A (10-10) slab of K2NbCl6 (potassium hexachloroniobate(IV)) (space group No. 164) (t_film = 11.9 Å) was studied in PBEsol+DMFT, where its maximum PM-phase persistent d-shell moment equals 0.919 μ_B and its largest equal-time local magnetic moment of any d shell equals 1.593 μ_B.
Within PBEsol+DMFT, Ba2SrMnO6 (space group No. 225) is found to have a maximum PM-phase persistent d-shell moment of 1.111 μ_B, a largest equal-time local magnetic moment of any d shell of 2.069 μ_B and a mass enhancement factor of 1.781.
Within PBEsol+DMFT, the CoFe2Se4(010) surface (space group No. 12) (t_film = 8.7 Å) is found to have a maximum PM-phase persistent d-shell moment of 1.738 μ_B, a largest equal-time local magnetic moment of any d shell of 2.305 μ_B and a mass enhancement factor of 2.719.
CoPd2Ni5 (space group No. 160) was studied in PBEsol+DMFT, where its maximum PM-phase persistent d-shell moment equals 1.480 μ_B and its largest equal-time local magnetic moment of any d shell equals 1.855 μ_B.
Within PBEsol+DMFT, the Fe4Pt2Pd3(001) surface (space group No. 12) (t_film = 15.3 Å) is found to have a maximum PM-phase persistent d-shell moment of 2.920 μ_B and a largest equal-time local magnetic moment of any d shell of 3.039 μ_B.
Within PBEsol+DMFT, As_Fe in Heusler Co2FeSi (substituted fraction x = 1/8) is found to have a maximum PM-phase persistent d-shell moment of 2.511 μ_B and a largest equal-time local magnetic moment of any d shell of 2.716 μ_B.
Within PBEsol+DMFT, CoCu4 (space group R-3m) is found to have a maximum PM-phase persistent d-shell moment of 0.981 μ_B, a largest equal-time local magnetic moment of any d shell of 1.643 μ_B and a mass enhancement factor of 2.555.
Fe2Ti3O8 (space group No. 12) was studied in PBEsol+DMFT, where its maximum PM-phase persistent d-shell moment equals 3.813 μ_B and its largest equal-time local magnetic moment of any d shell equals 3.845 μ_B.
Ru_Co in L21 MnCo2Si (substituted fraction x = 1/16) was studied in PBEsol+DMFT, where its maximum PM-phase persistent d-shell moment equals 3.330 μ_B and its largest equal-time local magnetic moment of any d shell equals 3.526 μ_B.
V_Ba^0 (site 2 of 2) in Ba3YFe2O9 (space group No. 164) (supercell of 30 atoms) was studied in PBEsol+DMFT, where its maximum PM-phase persistent d-shell moment equals 2.987 μ_B and its largest equal-time local magnetic moment of any d shell equals 3.239 μ_B.
Within PBEsol+DMFT, the (100) surface of AlTiTaO6 (space group P42nm) (6.9 Å film) is found to have a maximum PM-phase persistent d-shell moment of 0.000 μ_B and a largest equal-time local magnetic moment of any d shell of 1.187 μ_B.
Within PBEsol+DMFT, SrCu2O3 (space group No. 65) is found to have a maximum PM-phase persistent d-shell moment of 0.794 μ_B and a largest equal-time local magnetic moment of any d shell of 0.920 μ_B.